Calculated properties

rhombohedral Ag3Mg2Sc2 (space group R-3m, no. 166) by r²SCAN => Sc 3d projected DOS at the Fermi level (states/eV per Sc atom) 0.99, Ag 4d projected DOS at the Fermi level (states/eV per Ag atom) 0.047
BeCdGe2P4 (space group I-4) by r²SCAN => average volume of beryllium atoms by Bader partitioning 2.5 Å³, average volume of cadmium atoms by Bader partitioning 20.2 Å³, average volume of germanium atoms by Bader partitioning 16.7 Å³, average volume of phosphorus atoms by Bader partitioning 25.8 Å³
hexagonal AuCu6Ge (space group P-6m2, no. 187) by r²SCAN => average volume of copper atoms by Bader partitioning 11.4 Å³, average volume of gold atoms by Bader partitioning 18.0 Å³, average volume of germanium atoms by Bader partitioning 15.4 Å³
trigonal MnHf2 (space group P-3m1, no. 164) by r²SCAN => net spin moment 0.0 μB per atom